## OH-terminated α-cristobalite SiO$_{2}$(101) with 4.9 single Si-OH groups per nm², loss peak (mostly the O-H stretch of weakly hydrogen-bonded OH bonded to Si) in the infrared difference spectrum (after less before, reacting groups only, field normal to the surface, 20 cm-1 line width) of the step O-HfCl3* + H → O-HfCl2* + HCl (earlier: HfCl4 binds at O-H and loses Cl as HCl), 1.6 nm² cell
r2SCAN+rVV10 results
remark: such values missed their lab check in r2SCAN+rVV10; the product may have lower forms
harmonic vibrational wavenumber ν̃: 3776 1/cm